{"compound": "InGaZnO4 (amorphous, low density, 4.75 g/cm³)", "system": "O atom (neighbours Ga at 1.92 Å (which has 4 O), In at 2.19 Å (5 O), In at 2.23 Å (5 O), Zn at 2.23 Å (4 O); 3.85 Å from the defect) at an O vacancy (charge 0; the missing O was bonded to 2 Ga and 1 Zn; nearest metals Ga at 2.1 Å, Ga at 2.4 Å, Zn at 2.6 Å, In at 3.6 Å and In at 3.6 Å)", "method": "r2SCAN with a full core hole", "remark": "such values missed their lab check; a learned potential made the glass", "shift of the onset of the O K-edge absorption (relative to the same atom without the defect) [eV]": 0.11, "shift of the centroid of the O K-edge absorption (relative to the same atom without the defect) [eV]": -0.01}
{"compound": "amorphous In-Ga oxide (In:Ga = 3:1)", "system": "O atom (neighbours Ga at 1.82 Å (which has 4 O), In at 2.08 Å (5 O), In at 2.13 Å (5 O); 2.39 Å from the defect) at an O vacancy (charge +2; the missing O was bonded to 4 In; nearest metals In at 2.4 Å, In at 2.5 Å, In at 2.6 Å, In at 3.1 Å and In at 3.2 Å)", "method": "r2SCAN with a full core hole", "remark": "such values missed their lab check; a learned potential made the glass; includes a lasting rearrangement of the glass", "shift of the onset of the O K-edge absorption (relative to the same atom without the defect) [eV]": -0.23, "shift of the centroid of the O K-edge absorption (relative to the same atom without the defect) [eV]": -0.32}
{"compound": "non-crystalline In–Ga–Zn oxide with [In]:[Ga]:[Zn] = 4:2:3", "system": "O atom (neighbours Zn at 1.93 Å (which has 4 O), Zn at 2.06 Å (4 O), Zn at 2.07 Å (4 O), In at 2.18 Å (5 O); 2.58 Å from the defect) at an O vacancy (charge +2; the missing O was bonded to 2 In and 2 Zn; nearest metals In at 2.2 Å, Zn at 2.3 Å, Zn at 2.4 Å, In at 2.5 Å and In at 3.4 Å)", "method": "LAK with a full core hole on r2SCAN geometries", "remark": "such values missed their lab check; a learned potential made the glass", "shift of the onset of the O K-edge absorption (relative to the same atom without the defect) [eV]": 0.12, "shift of the centroid of the O K-edge absorption (relative to the same atom without the defect) [eV]": 0.00}
{"compound": "non-crystalline In–Ga–Zn oxide with [In]:[Ga]:[Zn] = 3:1:2", "system": "O atom (neighbours Ga at 1.86 Å (which has 4 O), Ga at 1.96 Å (4 O), In at 2.27 Å (5 O), In at 2.57 Å (6 O); 2.08 Å from the defect) at an O vacancy (charge 0; the missing O was bonded to 1 In, 2 Ga and 1 Zn; nearest metals In at 1.7 Å, Ga at 2.0 Å, Zn at 2.1 Å, Ga at 2.2 Å and In at 3.7 Å)", "method": "r2SCAN with a full core hole", "remark": "such values missed their lab check; a learned potential made the glass; it may ionize in a larger cell", "shift of the onset of the O K-edge absorption (relative to the same atom without the defect) [eV]": -0.18, "shift of the centroid of the O K-edge absorption (relative to the same atom without the defect) [eV]": -0.37}
{"compound": "non-crystalline In–Ga–Zn oxide with [In]:[Ga]:[Zn] = 3:1:1", "system": "O atom (neighbours Ga at 1.88 Å (which has 4 O), In at 2.10 Å (4 O), In at 2.12 Å (5 O); 2.56 Å from the defect) at an O vacancy (charge +2; the missing O was bonded to 3 In; nearest metals In at 2.6 Å, In at 2.6 Å, In at 2.7 Å, In at 3.1 Å and In at 3.5 Å)", "method": "r2SCAN with a full core hole", "remark": "such values missed their lab check; a learned potential made the glass", "shift of the onset of the O K-edge absorption (relative to the same atom without the defect) [eV]": -0.16, "shift of the centroid of the O K-edge absorption (relative to the same atom without the defect) [eV]": -0.21}
{"compound": "non-crystalline In–Ga–Zn oxide with [In]:[Ga]:[Zn] = 2:1:2", "system": "O atom (neighbours Ga at 1.85 Å (which has 4 O), Ga at 1.93 Å (5 O), In at 2.23 Å (5 O); 2.57 Å from the defect) at an O vacancy (charge 0; the missing O was bonded to 1 In, 1 Ga and 1 Zn; nearest metals Zn at 1.7 Å, In at 1.8 Å, Ga at 2.4 Å, Zn at 2.9 Å and In at 3.2 Å)", "method": "LAK with a full core hole on r2SCAN geometries", "remark": "such values missed their lab check; a learned potential made the glass", "shift of the onset of the O K-edge absorption (relative to the same atom without the defect) [eV]": -0.29, "shift of the centroid of the O K-edge absorption (relative to the same atom without the defect) [eV]": -0.17}
{"compound": "am-Ga2O3", "system": "O atom (neighbours Ga at 1.81 Å (which has 3 O), Ga at 1.89 Å (4 O), Ga at 1.97 Å (6 O); 2.83 Å from the defect) at an O vacancy (charge 0; the missing O was bonded to 3 Ga; nearest metals Ga at 1.3 Å, Ga at 1.8 Å, Ga at 1.9 Å, Ga at 3.2 Å and Ga at 3.4 Å)", "method": "r2SCAN with a full core hole", "remark": "such values missed their lab check; a learned potential made the glass; includes a lasting rearrangement of the glass", "shift of the onset of the O K-edge absorption (relative to the same atom without the defect) [eV]": -0.22, "shift of the centroid of the O K-edge absorption (relative to the same atom without the defect) [eV]": 0.11}
{"compound": "non-crystalline In–Ga–Zn oxide with [In]:[Ga]:[Zn] = 5:1:6", "system": "O atom (neighbours Zn at 1.96 Å (which has 4 O), Ga at 1.99 Å (3 O), Zn at 2.00 Å (4 O), Zn at 2.09 Å (4 O); 3.05 Å from the defect) at an O vacancy (charge 0; the missing O was bonded to 1 In, 1 Ga and 1 Zn; nearest metals Ga at 1.5 Å, Zn at 1.7 Å, In at 2.4 Å, Zn at 3.2 Å and In at 3.7 Å)", "method": "r2SCAN with a full core hole", "remark": "such values missed their lab check; a learned potential made the glass", "shift of the onset of the O K-edge absorption (relative to the same atom without the defect) [eV]": -0.42, "shift of the centroid of the O K-edge absorption (relative to the same atom without the defect) [eV]": -0.07}
{"compound": "non-crystalline In–Ga–Zn oxide with [In]:[Ga]:[Zn] = 1:1:2", "system": "O atom (neighbours Ga at 1.86 Å (which has 4 O), Zn at 1.91 Å (4 O), In at 2.13 Å (3 O); 3.41 Å from the defect) at an O vacancy (charge 0; the missing O was bonded to 1 In, 1 Ga and 2 Zn; nearest metals In at 1.5 Å, Zn at 2.2 Å, Zn at 2.3 Å, Ga at 2.7 Å and Zn at 3.5 Å)", "method": "r2SCAN with half a core hole", "remark": "such values missed their lab check; a learned potential made the glass", "shift of the onset of the O K-edge absorption (relative to the same atom without the defect) [eV]": 0.67, "shift of the centroid of the O K-edge absorption (relative to the same atom without the defect) [eV]": 0.03}
{"compound": "non-crystalline In–Ga–Zn oxide with [In]:[Ga]:[Zn] = 10:1:1", "system": "O atom (of a hydroxyl; neighbours In at 2.29 Å (which has 6 O), In at 2.34 Å (6 O), In at 2.43 Å (6 O); H at 0.974 Å; 0.97 Å from the defect) at interstitial H (charge +1; as a hydroxyl; nearest metals In at 2.6 Å, In at 2.7 Å, In at 2.7 Å, Ga at 2.9 Å and In at 3.0 Å)", "method": "r2SCAN with half a core hole", "remark": "such values missed their lab check; a learned potential made the glass", "shift of the onset of the O K-edge absorption (relative to the same atom without the defect) [eV]": 2.45, "shift of the centroid of the O K-edge absorption (relative to the same atom without the defect) [eV]": 1.20}
{"compound": "amorphous In-Zn oxide (In:Zn = 1:1)", "system": "O atom (neighbours In at 1.97 Å (which has 5 O), In at 2.08 Å (6 O), In at 2.12 Å (6 O); 3.8 Å from the defect) at an O vacancy (charge +2; the missing O was bonded to 3 In and 1 Zn; nearest metals In at 2.1 Å, Zn at 2.5 Å, In at 2.6 Å, In at 2.6 Å and In at 3.5 Å)", "method": "LAK with a full core hole on r2SCAN geometries", "remark": "such values missed their lab check; a learned potential made the glass; includes a lasting rearrangement of the glass", "shift of the onset of the O K-edge absorption (relative to the same atom without the defect) [eV]": -0.36, "shift of the centroid of the O K-edge absorption (relative to the same atom without the defect) [eV]": 0.35}
{"compound": "indium zinc oxide (amorphous, 1 In per 3 Zn)", "system": "O atom (of a hydroxyl; neighbours Zn at 2.05 Å (which has 4 O), Zn at 2.09 Å (4 O), Zn at 2.13 Å (5 O); H at 0.968 Å; 0.97 Å from the defect) at interstitial H (charge +1; as a hydroxyl; nearest metals Zn at 2.3 Å, Zn at 2.4 Å, Zn at 2.5 Å, Zn at 2.6 Å and Zn at 2.7 Å)", "method": "r2SCAN with half a core hole", "remark": "such values missed their lab check; a learned potential made the glass", "shift of the onset of the O K-edge absorption (relative to the same atom without the defect) [eV]": 2.11, "shift of the centroid of the O K-edge absorption (relative to the same atom without the defect) [eV]": 1.13}
{"compound": "amorphous In-Ga-Zn oxide (In:Ga:Zn = 1:3:2)", "system": "O atom (of a hydroxyl; neighbours Ga at 1.89 Å (which has 4 O), Zn at 2.10 Å (4 O); H at 0.970 Å; 0.97 Å from the defect) at interstitial H (charge +1; as a hydroxyl; nearest metals Ga at 2.3 Å, Zn at 2.4 Å, Ga at 3.3 Å, Zn at 3.3 Å and Zn at 3.4 Å)", "method": "r2SCAN with a full core hole", "remark": "such values missed their lab check; a learned potential made the glass", "shift of the onset of the O K-edge absorption (relative to the same atom without the defect) [eV]": 1.63, "shift of the centroid of the O K-edge absorption (relative to the same atom without the defect) [eV]": 0.63}
{"compound": "non-crystalline In–Ga–Zn oxide with [In]:[Ga]:[Zn] = 5:1:3", "system": "O atom (neighbours Zn at 2.11 Å (which has 4 O), In at 2.12 Å (5 O), Zn at 2.20 Å (5 O), In at 2.32 Å (5 O); 2.54 Å from the defect) at an O vacancy (charge +2; the missing O was bonded to 3 In; nearest metals In at 2.3 Å, In at 2.6 Å, In at 2.6 Å, Zn at 2.9 Å and In at 2.9 Å)", "method": "r2SCAN with a full core hole", "remark": "such values missed their lab check; a learned potential made the glass", "shift of the onset of the O K-edge absorption (relative to the same atom without the defect) [eV]": -0.28, "shift of the centroid of the O K-edge absorption (relative to the same atom without the defect) [eV]": 0.06}
{"compound": "amorphous In2O3", "system": "O atom (of a hydroxyl; neighbours In at 2.23 Å (which has 6 O), In at 2.28 Å (6 O), In at 2.38 Å (6 O), In at 2.58 Å (6 O); H at 0.970 Å; 0.97 Å from the defect) at interstitial H (charge +1; as a hydroxyl; nearest metals In at 2.5 Å, In at 2.5 Å, In at 2.6 Å, In at 2.7 Å and In at 2.8 Å)", "method": "r2SCAN with a full core hole", "remark": "such values missed their lab check; a learned potential made the glass", "shift of the onset of the O K-edge absorption (relative to the same atom without the defect) [eV]": 2.22, "shift of the centroid of the O K-edge absorption (relative to the same atom without the defect) [eV]": 1.09}
{"compound": "indium gallium oxide (amorphous, 1 In per 1 Ga)", "system": "O atom (neighbours Ga at 1.88 Å (which has 3 O), In at 2.12 Å (6 O), In at 2.17 Å (6 O); 3.1 Å from the defect) at an O vacancy (charge 0; the missing O was bonded to 1 In and 2 Ga; nearest metals Ga at 1.5 Å, Ga at 1.6 Å, In at 2.3 Å, In at 3.5 Å and Ga at 3.6 Å)", "method": "LAK with a full core hole on r2SCAN geometries", "remark": "such values missed their lab check; a learned potential made the glass; includes a lasting rearrangement of the glass", "shift of the onset of the O K-edge absorption (relative to the same atom without the defect) [eV]": -0.26, "shift of the centroid of the O K-edge absorption (relative to the same atom without the defect) [eV]": 0.08}
{"compound": "non-crystalline In–Ga–Zn oxide with [In]:[Ga]:[Zn] = 1:3:6", "system": "O atom (of a hydroxyl; neighbours Ga at 1.86 Å (which has 4 O), Zn at 1.91 Å (4 O); H at 1.005 Å; 1.0 Å from the defect) at interstitial H (charge +1; as a hydroxyl; nearest metals Zn at 2.4 Å, Ga at 2.5 Å, Zn at 2.6 Å, Zn at 2.8 Å and Zn at 2.9 Å)", "method": "r2SCAN with a full core hole", "remark": "such values missed their lab check; a learned potential made the glass", "shift of the onset of the O K-edge absorption (relative to the same atom without the defect) [eV]": 2.02, "shift of the centroid of the O K-edge absorption (relative to the same atom without the defect) [eV]": 1.11}
{"compound": "non-crystalline In–Ga–Zn oxide with [In]:[Ga]:[Zn] = 2:1:1", "system": "O atom (of a hydroxyl; neighbours Zn at 2.02 Å (which has 4 O), Zn at 2.09 Å (5 O), In at 2.17 Å (6 O); H at 0.996 Å; 1.0 Å from the defect) at interstitial H (charge +1; as a hydroxyl; nearest metals Zn at 2.4 Å, In at 2.6 Å, Zn at 2.6 Å, Ga at 2.7 Å and In at 2.8 Å)", "method": "r2SCAN with half a core hole", "remark": "such values missed their lab check; a learned potential made the glass; includes a lasting rearrangement of the glass", "shift of the onset of the O K-edge absorption (relative to the same atom without the defect) [eV]": 1.80, "shift of the centroid of the O K-edge absorption (relative to the same atom without the defect) [eV]": 1.42}